We ran r2SCAN+rVV10 on Pb2TlNaI6 (No. 146) and found that its volume per atom is 42.7 A^3/atom.
When C4H8ClN (P21/c) is calculated with r2SCAN + SOC, the valence-band spin splitting is 0.00 meV, the linear spin-splitting coefficient for holes is 0.00 eV Å, the conduction-electron spin splitting is 0.00 meV and the spin-splitting parameter α of the conduction band is 0.00 eV Å.